DFT results

MGGAC run on CsI2Li(100) surface [Immm], 11.7 Å slab finished: ionization energy = 6.0 eV
r2SCAN+SOC run on NbSc2Si2 [P4/mbm], zirconium at the scandium position, 1/12 substitution (remark: doubtful: it includes the strain energy of another functional's geometry) finished: substitution energy = -0.5 eV
MACE-MPA-0 (machine-learned potential) run on KScSeTe [R3m], neutral selenium monovacancy, 28-atom supercell, elemental reference states finished: formation energy = 3.6 eV
hybrid DFT (HSE06) run on MoNi2Pt [I-4m2] finished: density of states within about 0.2 eV of the Fermi level = 0.559 states/eV per atom, mean Fermi velocity = 4.134 10⁵ m/s